Calculated properties

Task: estimate the r²SCAN-D4//ωB97X-D3(BJ) result for the gas-phase dissociative electron attachment e⁻ + AsHPh → AsPh + H⁻ (remark: not checked against measurements).
Answer: thermochemical threshold at 0 K 2.22 eV

Q: What does PBE0-D3(BJ)//ωB97X-D3(BJ) give for the gas-phase dissociative electron attachment e⁻ + AsFBr2 → AsFBr⁻ + Br (remark: not checked against measurements; a ground state's spin is unsure)?
A: The thermochemical threshold at 0 K is 1.26 eV.

Task: estimate the r²SCAN-D4//ωB97X-D3(BJ) result for the gas-phase dissociative electron attachment e⁻ + SiH(CF3) → SiH⁻ + CF3 (remark: not checked against measurements).
Answer: thermochemical threshold at 0 K 1.32 eV

Q: What does CCSD(T)//ωB97X-D3(BJ) give for the dissociative attachment process e + TiCl2(NH2) → Cl + TiCl(NH2)⁻ in the gas phase (remark: not checked against measurements; spin-contaminated)?
A: The thermochemical threshold at 0 K is 4.02 eV.

Task: estimate the PBE0-D3(BJ)//ωB97X-D3(BJ) result for the dissociative attachment process e + VO2Cl → O + VOCl⁻ in the gas phase (remark: not checked against measurements).
Answer: thermochemical threshold at 0 K 3.22 eV

Task: estimate the B2GP-PLYP-D3(BJ)//ωB97X-D3(BJ) result for the gas-phase dissociative electron attachment e⁻ + Fe(CO)4(SMe2) → Fe(CO)4⁻ + Me2S (remark: not checked against measurements; the double hybrid and the other functionals disagree; spin-contaminated).
Answer: thermochemical threshold at 0 K 0.75 eV

Task: estimate the B2GP-PLYP-D3(BJ)//ωB97X-D3(BJ) result for electron-impact ion-pair formation from gas-phase AsCl2(SH) giving AsCl(SH)⁺ and Cl⁻ (remark: not checked against measurements).
Answer: thermochemical threshold at 0 K 7.50 eV

Q: What does ωB97M-V//ωB97X-D3(BJ) give for the gas-phase dissociative electron attachment e⁻ + MoCp(allyl)(CO)2 → Mo(allyl)(CO)2⁻ + Cp (remark: not checked against measurements)?
A: The thermochemical threshold at 0 K is 3.20 eV.

Q: What does B2GP-PLYP-D3(BJ)//ωB97X-D3(BJ) give for the fragmentation of gaseous TiF(OH) into TiF and OH⁻ upon electron capture (remark: not checked against measurements)?
A: The thermochemical threshold at 0 K is 3.57 eV.

Q: What does r²SCAN-D4//ωB97X-D3(BJ) give for the gas-phase dissociative ionization e⁻ + InMe2(hfac) → InMe(hfac)⁺ + CH3 + 2 e⁻ (hfac: hexafluoroacetylacetonato) (remark: not checked against measurements)?
A: The thermochemical threshold at 0 K is 9.30 eV.

Task: estimate the B2GP-PLYP-D3(BJ)//ωB97X-D3(BJ) result for the gas-phase dissociative electron attachment e⁻ + Si(O)HBr → Si(O)H⁻ + Br (remark: not checked against measurements).
Answer: thermochemical threshold at 0 K 1.81 eV

Q: What does CCSD(T)//ωB97X-D3(BJ) give for the ionizing collision of an electron with a free HfOF molecule producing HfO + F⁺ + 2e (remark: not checked against measurements)?
A: The thermochemical threshold at 0 K is 23.03 eV.

Task: estimate the ωB97M-V//ωB97X-D3(BJ) result for the gas-phase dissociative ionization e⁻ + IrMeCl → IrMe⁺ + Cl + 2 e⁻ (remark: not checked against measurements; a ground state's spin is unsure).
Answer: thermochemical threshold at 0 K 11.65 eV

Q: What does PBE0-D3(BJ)//ωB97X-D3(BJ) give for the gas-phase DI channel e⁻ + GeOF2 → 2e⁻ + GeOF⁺ + F (remark: not checked against measurements)?
A: The thermochemical threshold at 0 K is 14.71 eV.

Task: estimate the r²SCAN-D4//ωB97X-D3(BJ) result for the Zn(NH2)⁻ + NH2 channel of dissociative attachment to Zn(NH2)2 in the gas phase (remark: not checked against measurements).
Answer: thermochemical threshold at 0 K 2.32 eV

Q: What does PBE0-D3(BJ)//ωB97X-D3(BJ) give for the EI fragmentation of gaseous Sb(CF3) to Sb⁺ (Sb(CF3) + e⁻ → Sb⁺ + CF3 + 2e⁻) (remark: not checked against measurements; an atom's spin-orbit lowering may be too small)?
A: The thermochemical threshold at 0 K is 10.73 eV.

Task: estimate the PBE0-D3(BJ)//ωB97X-D3(BJ) result for electron-impact ion-pair formation of Zr⁺ and Br⁻ from gas-phase ZrBr (remark: not checked against measurements; a ground state's spin is unsure; an atom's spin-orbit lowering may be too small).
Answer: thermochemical threshold at 0 K 7.44 eV

Q: What does ωB97M-V//ωB97X-D3(BJ) give for the gas-phase dissociative ionization e⁻ + SbH2Et → SbH2⁺ + C2H5 + 2 e⁻ (remark: not checked against measurements)?
A: The thermochemical threshold at 0 K is 10.88 eV.

Q: What does CCSD(T)//ωB97X-D3(BJ) give for the ionizing collision of an electron with a free MgI2 molecule producing MgI + I⁺ + 2e (remark: not checked against measurements)?
A: The thermochemical threshold at 0 K is 13.61 eV.

Q: What does ωB97M-V//ωB97X-D3(BJ) give for electron-impact ion-pair formation from gas-phase AgCl(C2H4) giving Ag(C2H4)⁺ and Cl⁻ (remark: not checked against measurements)?
A: The thermochemical threshold at 0 K is 6.57 eV.

Q: What does PBE0-D3(BJ)//ωB97X-D3(BJ) give for the gas-phase dissociative ionization e⁻ + IrClBr2 → IrClBr⁺ + Br + 2 e⁻ (remark: not checked against measurements; a ground state's spin is unsure)?
A: The thermochemical threshold at 0 K is 11.74 eV.

Q: What does CCSD(T)//ωB97X-D3(BJ) give for the gas-phase dissociative ionization e⁻ + SnH2Cl → SnHCl + H⁺ + 2 e⁻ (remark: not checked against measurements)?
A: The thermochemical threshold at 0 K is 15.15 eV.

Q: What does CCSD(T)//ωB97X-D3(BJ) give for the gas-phase DI channel e⁻ + CBr2I → 2e⁻ + CBrI⁺ + Br (remark: not checked against measurements)?
A: The thermochemical threshold at 0 K is 10.77 eV.

Task: estimate the ωB97M-V//ωB97X-D3(BJ) result for the gas-phase electron-impact dissociative ionization GeCl3(O2CH) + e⁻ → O2CH⁺ (rearranged) + GeCl3 + 2e⁻ (remark: not checked against measurements).
Answer: thermochemical threshold at 0 K 11.28 eV

Q: What does ωB97M-V//ωB97X-D3(BJ) give for the gas-phase dissociative ionization e⁻ + SiF(OMe) → Si(OMe)⁺ + F + 2 e⁻ (remark: not checked against measurements)?
A: The thermochemical threshold at 0 K is 12.61 eV.

Q: What does ωB97M-V//ωB97X-D3(BJ) give for the gas-phase dissociative electron attachment e⁻ + SiClBrI2 → SiBrI2⁻ + Cl (remark: not checked against measurements)?
A: The thermochemical threshold at 0 K is 1.11 eV.

Task: estimate the r²SCAN-D4//ωB97X-D3(BJ) result for electron-impact ion-pair formation from gas-phase SO(OH)2 giving S(OH)2⁺ and O⁻ (parent molecule: sulfurous acid) (remark: not checked against measurements).
Answer: thermochemical threshold at 0 K 12.23 eV

Task: estimate the r²SCAN-D4//ωB97X-D3(BJ) result for the gas-phase dissociative electron attachment e⁻ + AlH3(PMe3) → AlH2(PMe3)⁻ + H (remark: not checked against measurements).
Answer: thermochemical threshold at 0 K 2.97 eV

Q: What does B2GP-PLYP-D3(BJ)//ωB97X-D3(BJ) give for the gas-phase DI channel e⁻ + PtBr2 → 2e⁻ + PtBr⁺ + Br (remark: not checked against measurements)?
A: The thermochemical threshold at 0 K is 12.37 eV.

Task: estimate the PBE0-D3(BJ)//ωB97X-D3(BJ) result for the gas-phase ion-pair formation e⁻ + Ir(MeCp)(chd) → Ir(chd)⁺ + MeCp⁻ + e⁻ (chd: 1,3-cyclohexadiene) (remark: not checked against measurements).
Answer: thermochemical threshold at 0 K 9.91 eV

Task: estimate the ωB97M-V//ωB97X-D3(BJ) result for the EI fragmentation Zr(NCO)4 + e⁻ → [NCO]⁺ + Zr(NCO)3 + 2e⁻ (gas phase) (remark: not checked against measurements).
Answer: thermochemical threshold at 0 K 16.77 eV

Q: What does ωB97M-V//ωB97X-D3(BJ) give for the gas-phase ion-pair formation e⁻ + Ru(PhEt)(chd) → Ru(PhEt)⁻ + chd⁺ + e⁻ (PhEt: ethylbenzene, chd: 1,3-cyclohexadiene) (remark: not checked against measurements)?
A: The thermochemical threshold at 0 K is 11.13 eV.